hexagonal La2O3 (space group P-3m1), Ba on La's site, with the pure elements as reservoirs; HSE06 hybrid DFT (remark: a hybrid suits this metal reservoir poorly; not checked against measurements); defect formation enthalpy with the Fermi energy at midgap 2.68 eV; lowest-formation-energy charge state at midgap -1 e; charge-state +2 formation energy (E$_F$ at the VB maximum) 2.75 eV; charge-state +1 formation energy (E$_F$ at the VB maximum) 3.11 eV; charge-state -1 formation energy (E$_F$ at the VB maximum) 5.30 eV
IrSi (space group Pnma), dissolved Mg, chemical potentials bounded by the elemental phases or spontaneous vacancy formation, competing compounds not considered; RPBE on r2SCAN geometries (remark: the same calculation in r2SCAN missed its lab check; this route is in doubt); activation energy for Si-vacancy-mediated diffusion at equilibrium under Ir-rich conditions, referenced to the most stable site 2.81 eV; equilibrium activation energy Q for diffusion via Si vacancies in the Si-rich limit, measured from its lowest-energy site 6.29 eV
otherwise H-passivated Si(001)-(2×1) surface, band of the antisymmetric deformation of GeH3 bonded to Sn (mixed with the antisymmetric deformation of GeH3 bonded to Si; 2 modes per cell) at the reacting site after the step Ge2H6(g) → GeH3* + GeH3* (at the two atoms of one dimer (bare Si and bare Sn)), in-plane cell area of 2.4 nm²; rev-vdW-DF2 (remark: not checked against measurements; the product may have lower forms); IR intensity per cell from the dynamic dipole normal to the surface 3.8 km/mol
MgZnO$_2$ (space group Pmc2$_1$), S atom occupying an O lattice site, ordered alloy structure, 2a position with a local environment of 2 Mg and 2 Zn, site–neighbour distances averaging 1.98 Å; HSE06 hybrid DFT; minimum S–O interatomic distance in charge state +2 1.71 Å; displacement of S from the lattice site in charge state +2 0.46 Å; minimum S–Zn interatomic distance in charge state 0 2.25 Å; displacement of S from the lattice site in charge state 0 0.03 Å
polar orthorhombic HfO$_2$ (space group Pca2$_1$), Mg atom occupying a Hf lattice site, M$_{tot}$ = 0 μ_B at q = 0, M$_{tot}$ = 1 μ_B at q = -1; r2SCAN + one-dimensional multiphonon theory with HSE06 coupling (remark: one charge is never the lowest (negative U); one vibration describes it poorly; other routes probably dominate; such values missed their lab check badly, and real capture can be far faster); σ$_p$(T = 300 K) for direct multiphonon capture of a hole at a defect of charge -1 4.7e-22 cm²
otherwise clean (110)-oriented AlSb surface, reaction Cl* + H* → HCl(g) (recombinative desorption) at two bonded surface atoms (Al-Cl and Sb-H), A = 1.61 nm² per surface cell; r2SCAN+rVV10; TS distance between the Cl and H atoms that become bonded 1.53 Å; R(Sb-H) in the transition-state geometry, bond broken 2.09 Å; R(Al-Cl) in the transition-state geometry, bond broken 2.37 Å; lower bound on the size of the imaginary frequency along the reaction coordinate at the TS 499 cm^-1
isolated Sn adatom at the B-type step (triangular microfacet) on Au(111); transition-state theory on PBEsol with r2SCAN+rVV10's prefactor (remark: the same calculation in r2SCAN+rVV10 missed its lab check on barriers; only a scale, as the barrier is under 3 kT); single-path rate of terrace migration by hopping at 250 °C 1.7e+11 s⁻¹; single-path rate of terrace migration by hopping at 400 °C 2.8e+11 s⁻¹
Cu (space group Fm-3m), randomly placed Re atoms on Cu sites, 2.9 defects per 100 lattice sites, static lattice, directionally averaged; LDA + Kubo-Greenwood on PBEsol geometries; residual electrical resistivity 37.5 micro-ohm cm; residual resistivity per unit defect concentration 13 μΩ cm per % of sites